Computed values

Mg4SnGeO8 (space group F-43m) / PBEsol / νH: 0.284 / longitudinal wave speed cL in a polycrystal: 7.511 km/s / shear sound speed (polycrystalline): 4.124 km/s / elastic-constant Debye temperature TD: 620.6 K
orthorhombic W2CSi (space group Imm2, no. 44) / PBEsol / νH: 0.270 / longitudinal wave speed cL in a polycrystal: 5.577 km/s / shear sound speed (polycrystalline): 3.130 km/s / elastic-constant Debye temperature TD: 446.2 K
Y3ScO (space group Pm-3m) / BEEF-vdW / νH: 0.340 / longitudinal wave speed cL in a polycrystal: 4.586 km/s / shear sound speed (polycrystalline): 2.260 km/s / elastic-constant Debye temperature TD: 264.7 K
antiperovskite Sr3NSb (space group Pm-3m, no. 221) / PET-OMAD-S (machine-learned potential) / νH: 0.162 / longitudinal wave speed cL in a polycrystal: 4.716 km/s / shear sound speed (polycrystalline): 2.996 km/s / elastic-constant Debye temperature TD: 326.9 K
orthorhombic AlCoRuNi (space group Pmmm, no. 47) / PBEsol / νH: 0.318 / longitudinal wave speed cL in a polycrystal: 6.279 km/s / shear sound speed (polycrystalline): 3.244 km/s / elastic-constant Debye temperature TD: 472.8 K
cubic AgBC4P4 (space group P-43m, no. 215) / PET-OMAD-S (machine-learned potential) / νH: 0.473 / longitudinal wave speed cL in a polycrystal: 4.273 km/s / shear sound speed (polycrystalline): 0.967 km/s / elastic-constant Debye temperature TD: 109.1 K
La3InS (space group Pm-3m) / PBEsol / νH: 0.286 / longitudinal wave speed cL in a polycrystal: 4.024 km/s / shear sound speed (polycrystalline): 2.205 km/s / elastic-constant Debye temperature TD: 230.4 K
cubic Fr2NaGaCl6 (space group Fm-3m, no. 225) / PET-MAD-S 1.6 (machine-learned potential) / νH: 0.259 / longitudinal wave speed cL in a polycrystal: 3.195 km/s / shear sound speed (polycrystalline): 1.823 km/s / elastic-constant Debye temperature TD: 198.2 K
orthorhombic WMoCSi (space group Pmm2, no. 25) / PBEsol / νH: 0.315 / longitudinal wave speed cL in a polycrystal: 6.287 km/s / shear sound speed (polycrystalline): 3.269 km/s / elastic-constant Debye temperature TD: 466.9 K
cubic TiPtCu4 (space group F-43m, no. 216) / HSE06 / νH: 0.347 / longitudinal wave speed cL in a polycrystal: 4.840 km/s / shear sound speed (polycrystalline): 2.343 km/s / elastic-constant Debye temperature TD: 334.9 K
cubic Cs2RbIrCl6 (space group Fm-3m, no. 225) / PBEsol / νH: 0.332
LuRu (space group Pm-3m) / PBEsol / νH: 0.319 / longitudinal wave speed cL in a polycrystal: 4.118 km/s / shear sound speed (polycrystalline): 2.125 km/s / elastic-constant Debye temperature TD: 271.4 K